Computed values

We ran PBEsol on SnNb2Ca2Ge [Cmcm] and found that its N(E) within ~0.4 eV of E_F is 0.629 states/eV per atom.

We ran rev-vdW-DF2 on GeIn4STe6 [P-3m1] (-3% biaxial strain in the (0001) plane) and found that its N(E) within ~0.4 eV of E_F is 0.384 states/eV per atom, its strain energy E_s is 9.989 meV per atom and its direction-averaged in-plane stress σ_ip (positive for tension) is -1.822 GPa.